the gas-phase insertion Sn(CH3)4 + GeH2 → Sn(GeH2CH3)(CH3)3 by transition-state theory with Eckart tunneling on ωB97M-V//ωB97X-D3(BJ) (remark: this method missed its lab check on rates; may be far slower at low pressure) => log10 of the reaction probability per collision (100 °C, high-pressure limit) -6.7, log10 of the reaction probability per collision (200 °C, high-pressure limit) -6.2, log10 of the reaction probability per collision (300 °C, high-pressure limit) -5.8, log10 of the reaction probability per collision (400 °C, high-pressure limit) -5.5